Computed values

Crystal & Case & Method & Remark & Energy relative to the preferred form with site symmetry -3 [eV] & Mean nearest-neighbor distance of Ga [Å] & Shortest nearest-neighbor distance of Ga [Å] & Longest nearest-neighbor distance of Ga [Å] & Displacement of Ga from the lattice site [Å] \\
\hline
In2O3 (Ia-3) with Ga on 3.12% of the In sites (9.5×10²⁰ cm⁻³) & periodic array of neutral dopants, site beside 6 O, at the undoped r2SCAN lattice, a competing form, moved to the site beside 6 O, site symmetry 2 & r2SCAN & not checked against measurements & 0.11 & 2.069 & 2.002 & 2.126 & 0.00 \\